Computed values

a-SiO<sub>2</sub> (4.1 OH/nm²), reaction O-H* + HfCp2Me2 → O-Hf(C5H5)2Me* + CH4 (HfCp2Me2 = bis(cyclopentadienyl)dimethylhafnium) at a full inhibitor layer of trimethoxy(propyl)silane (bound by Si(nPr)(OMe)3 + H* → SiC5H13O2* + CH4O; 2.8 per nm²), A = 1.45 nm² per cell by HSE06-D3(BJ)//r2SCAN+rVV10 (remark: not checked against measurements; from a constrained structure, not a true saddle; one patch of a glass that a learned potential made; the slab has a lower form) => transition-state energy (relative to the separated reactants) 4.35 eV, activation barrier (from the adsorbed state) 4.99 eV, shift of the transition-state energy by the inhibitor (inhibited less uninhibited surface, each at its best site) 5.19 eV
amorphous Si3N4 with 4.3 NH2 and 4.3 NH per nm², reaction [C7H5O2]* + Ru(EtCp)2 → EtCp* + [C7H5O2]Ru(EtCp) (Ru(EtCp)2 = bis(ethylcyclopentadienyl)ruthenium) at a full inhibitor layer of benzoic acid (bound by PhCOOH + NH2* → C7H5O2* + NH3; 4.3 per nm²), less one molecule per cell,, 1.16 nm² cell by r2SCAN+rVV10 (remark: not checked against measurements; from a constrained structure, not a true saddle; its edge-sharing tetrahedra may be unusually reactive; one patch of a glass that a learned potential made; the slab has a lower form) => transition-state energy (relative to the separated reactants) 6.25 eV, activation barrier (from the adsorbed state) 7.09 eV